Simulation summary

PET-OMat-S (machine-learned potential) predicts that hexagonal Ga5AuLa3 in P-62m, hexagonal has an E_form of -0.63 eV/atom. r2SCAN gives trigonal In6Sr2Ge in P-3m1, trigonal an E_form of -0.36 eV/atom. r2SCAN predicts that Cu3BiSe4 in C2/m has an E_form of -0.17 eV/atom. SevenNet-0 (machine-learned potential) predicts that cubic AuNa3Te2 in I4_132, cubic has an E_form of -0.78 eV/atom. LDA gives monoclinic WSe3 in C2/m, monoclinic (remark: doubtful: it includes the strain energy of another functional's geometry) an E_form of -0.06 eV/atom. r2SCAN gives orthorhombic Ti4N3O in Cmmm, orthorhombic an E_form of -2.16 eV/atom. HSE06 gives CoAl2TeO8 in Cmmm an E_form of -1.90 eV/atom. As measured, CdSiP2 (I-42d) has a formation enthalpy of -108.8 kJ/mol. HSE06 predicts that chalcopyrite CdSiP2 (remark: doubtful: it includes the strain energy of another functional's geometry) has an E_form of -0.26 eV/atom. PBEsol predicts that hexagonal TeSe in P6_3mc, hexagonal has an E_form of 0.35 eV/atom. BEEF-vdW gives tetragonal Li2GeBr4 in I4/mmm, tetragonal an E_form of -1.08 eV/atom. SCAN predicts that NiAuSn4 in P4/mmm (remark: doubtful: it includes the strain energy of another functional's geometry) has an E_form of -0.14 eV/atom. PBEsol gives orthorhombic AlZnZr2 in Pmmm, orthorhombic an E_form of -0.37 eV/atom. r2SCAN+rVV10 predicts that VSnS3Se in Pm has an E_form of -0.71 eV/atom. revTPSS gives orthorhombic PtBaO3 in Cmcm, orthorhombic (remark: doubtful: it includes the strain energy of another functional's geometry) an E_form of -1.42 eV/atom. r2SCAN gives CdSc2HfO6 in P-6m2 an E_form of -3.01 eV/atom. r2SCAN predicts that tetragonal AlHg2AgSe4 in I-42m, tetragonal has an E_form of -0.49 eV/atom. PET-MAD-S 1.6 (machine-learned potential) predicts that cubic Ca2C in Fm-3m, cubic has an E_form of 0.21 eV/atom. rev-vdW-DF2 predicts that hexagonal In3Au3Pd2 in P-62m, hexagonal (remark: doubtful: it includes the strain energy of another functional's geometry) has an E_form of -0.31 eV/atom. rev-vdW-DF2 gives trigonal SiSb4Te7 in P-3m1, trigonal an E_form of -0.08 eV/atom. PBEsol predicts that orthorhombic HgAg2SiS2Te2 in Aem2, orthorhombic has an E_form of -0.18 eV/atom. AM05 predicts that cubic Pb3GeO in Pm-3m, cubic (remark: doubtful: it includes the strain energy of another functional's geometry) has an E_form of -0.17 eV/atom. MACE-MPA-0 (machine-learned potential) predicts that orthorhombic SnPt7Ni in Imm2, orthorhombic has an E_form of -0.16 eV/atom. OFR2 predicts that orthorhombic Zn2SeTe in Pmmn, orthorhombic has an E_form of -0.33 eV/atom. HSE06+D3(BJ) gives trigonal TiHf2S4Se2 in P-3m1, trigonal (remark: doubtful: it includes the strain energy of another functional's geometry) an E_form of -1.66 eV/atom. r2SCAN+D3(BJ) gives monoclinic ZnCu3Mg2S6 in P2/m, monoclinic (remark: doubtful: it includes the strain energy of another functional's geometry) an E_form of -0.79 eV/atom. PBEsol gives orthorhombic Hg2SnPb3Te6 in Cmmm, orthorhombic an E_form of -0.23 eV/atom. PET-OMAD-S (machine-learned potential) predicts that rhombohedral Ba2N in R-3m, rhombohedral (remark: doubtful: it includes the strain energy of another functional's geometry) has an E_form of -0.50 eV/atom. r2SCAN predicts that trigonal CdCrO6I in P-31c, trigonal has an E_form of -1.27 eV/atom. r2SCAN predicts that Ca2SnO4 in I4/mmm has an E_form of -2.62 eV/atom. PBEsol gives rhombohedral Fe3MnGe4 in R3, rhombohedral an E_form of -0.20 eV/atom. LDA predicts that trigonal PbZn2S3 in P-3m1, trigonal (remark: doubtful: it includes the strain energy of another functional's geometry) has an E_form of -0.57 eV/atom. HSE06 gives cubic GaIr2Mn in Fm-3m, cubic (remark: doubtful: it includes the strain energy of another functional's geometry) an E_form of -0.58 eV/atom.